Computed values

1. bare tetragonal SrTiO3(001), TiO2-ended, surface Sr atom (bonded to 12 O; 1.8 Å below the surface's top heavy atom; one of 8 alike): PBEsol ΔSCF on r2SCAN+rVV10 geometries (remark: its lab check passed, but had no case like this; the real surface's full reconstruction is left out; its calibration, in a metal, may not carry over) Sr 3d5/2 binding energy (referenced to the vacuum level, calibrated to one measured line) 137.67 eV